With r2SCAN+rVV10 with HSE06 band edges, we obtain for Fd-3m MgSc2S4(100) on Fm-3m LiBr(100) a valence offset (film less substrate) of 0.956 eV and a conduction offset (film less substrate) of -2.57 eV.

Calculations on I-42m NiSi3P4(101) on P63mc ZnO(11-20) with r2SCAN+rVV10 with HSE06 band edges yield a valence offset (film less substrate) of 2.20 eV and a conduction offset (film less substrate) of 0.596 eV.